First-principles data

* transition state of the gas-phase protolysis MoO2I2 + CH3CH(CH3)OH → MoO2(CH3CH(CH3)O)I + HI, S = 0 pathway: ωB97X-D3(BJ) bond-breaking Mo···I distance 3.25 angstrom, Mayer bond order of the breaking Mo–I bond 0.38, bond-breaking H···O distance 1.35 angstrom, Mayer bond order of the breaking H–O bond 0.25, Mo-O distance (forming bond) 1.95 angstrom, Mayer bond order of the incipient Mo···O bond 0.67
* protonolysis reaction Mo(CH₂CHCH₂)₄(g) + HI(g) → Mo(CH₂CHCH₂)₃I(g) + CH₃CHCH₂(g): ωB97X-D3(BJ) distance between the newly bonded Mo and I atoms in the first product 2.72 angstrom, Mayer bond order between the newly bonded Mo and I atoms in the first product 1.07, q_Hirshfeld(Mo) in product 1 0.51 e, r(H–C) for the bond formed in the second product 1.10 angstrom, BO_Mayer(H–C) of the new bond in product 2 0.96